Within DFT-r2SCAN, AuIn2 [I4/mcm] is found to have a density of states within about 0.2 eV of the Fermi energy of 0.345 states/eV per atom, a polarization-averaged intraband plasma energy of 6.965 eV, a basal-plane Drude plasma energy ħω_p of 7.126 eV, a c-axis Drude plasma frequency of 6.630 eV, a bulk resistivity × MFP, directional mean of 12.04 10⁻¹⁶ Ω m² and a product of resistivity and electron mean free path in the ab plane of 11.63 10⁻¹⁶ Ω m².